Computed values

chalcopyrite BeSnAs2 [I-42d], temperature: 600, bands: hse06, carriers: electrons, doping: 19; AMSET without the carriers' screening of phonons (r2SCAN's bands fitted to HSE06's, with spin-orbit coupling); peak power factor with electrons at 600 K by AMSET 38.3 μW/(cm K²); peak power factor with electrons at 600 K by AMSET along the best axis 54.1 μW/(cm K²); ratio of the best axis's peak power factor with electrons at 600 K by AMSET to the worst axis's at that doping 1.0; peak figure of merit with electrons at 600 K for an assumed lattice 1.06
Ba3ScGe [P4/nmm]; r2SCAN meta-GGA; calculated band gap 0.00 eV
beta-GaSe [P63/mmc]; r2SCAN with independent particles and HSE06's gap, at long wavelengths; long-wave birefringence by independent particles 0.020; long-wave refractive index by independent particles 2.70 [experimental value: GaSe (P-6m2): size of the birefringence 0.34; GaSe (phase not stated): refractive index 2.6 (mid-infrared)]
CoNiBe2(112) surface [Pmc21]; r2SCAN meta-GGA; surface energy 2.57 J/m²